DFT results

With HSE06 hybrid DFT, we obtain for defect complex of an oxygen vacancy and an added hydrogen atom near the a-HfO2/a-In2O3 heterointerface (0.6 Å into the amorphous In2O3 from interface 1) (remark: one site in one model; a lower structure may be missing; the passivant doesn't stay bonded at the defect; binding against interstitial H probably comes from the glass's unlike sites, not an attraction; includes a wider rearrangement of the stack; not checked against measurements) a binding energy (positive if bound) relative to interstitial H 4.9 Å into the amorphous In2O3, Fermi level at mid-gap of amorphous In2O3 of 0.50 eV.